Simulation summary

| Crystal | System | Functional | Remark | Result |
|---|---|---|---|---|
| rutile SnO2 | Li on the Sn site, in the growth that favours it most, with chemical potentials relative to the elements of -2.83 eV for Li and -3.41 eV for Sn | r2SCAN with HSE06 band edges | an unsure finite-size correction; not checked against measurements | formation energy E_f of the defect with charge -3 for a Fermi level at the top of the valence band 11.35 eV |
| wurtzite-phase Zn0.67Mg0.33O with an uncompensated oxygen vacancy concentration of 6.25% of O sites | stress-free, one quasi-random Zn32Mg16O45 cell | HSE06 | not checked against measurements | thickness coupling coefficient kt² 8.7 % |
| (001)-(2×1) surface of Si, clean away from the reaction site | reaction PHC(CH3)3* → PH* + H* + CH2C(CH3)2(g) (β-hydride elimination; the group's β H atom goes to a surface Si atom that is three or more bonds from its site) at the two atoms of one dimer (Si-PHC(CH3)3 and Si-H), 2.36 nm² cell | transition-state theory on r2SCAN+rVV10 | not checked against measurements; the surface rearranged as it relaxed | lg(k/s⁻¹) at 400 °C 1.0; lg(k/s⁻¹) at 600 °C 3.8; lg(k/s⁻¹) at 800 °C 5.6; lg(k/s⁻¹) at 1000 °C 6.8 |
| bare Mo(110) slab | N atom (in NH; bonded to H, and to 3 Mo of the surface) of the adsorbed product of the step NH2* → NH* + H* (earlier: NH2 is adsorbed alone), coverage 0.89 per nm² | r2SCAN ΔSCF on r2SCAN+rVV10 geometries | the product may have lower forms | BE(N 1s) relative to the Fermi edge with single-line experimental calibration 397.25 eV |